Calculated properties

When a surface Hf atom (bonded to 6 O, and to F of the adsorbate; 1.5 Å below the adsorbate-free surface's top heavy atom; one of 2 alike) beside reacted XeF2 (split into Xe (on Hf) and 2 × F (on Hf)) on hydroxylated m-HfO2(-111) with terminal and bridging OH coverages of 2.3 and 2.3 nm⁻² (coverage = 0.76/nm2) is calculated with PBEsol ΔSCF on r2SCAN+rVV10 geometries (remark: its lab check passed, but had no case like this; other products may be lower; less sure for a transition metal in a compound), the Hf 4f7/2 binding energy shift relative to the substrate peak is 0.03 eV.

When a Hf atom (in C12H15HfS; bonded to 10 C and S, and to O of the surface) of the adsorbed product of the step O-Hf(MeCp)2(OMe)* + H2S → O-Hf(MeCp)2(SH)* + MeOH (earlier: Hf(MeCp)2Me(OMe) binds at O-H and loses Me as CH4) on α-cristobalite SiO2(101) with 4.9 single silanols per nm² (coverage 0.61 per nm²) is calculated with PBEsol ΔSCF on r2SCAN+rVV10 geometries (remark: not checked against measurements; the product may have lower forms; less sure for a transition metal in a compound), the core-level Hf 4f7/2 binding-energy shift (relative to Hf bonded to O and 11 C in gaseous Hf(MeCp)2Me(OMe)) is 0.82 eV.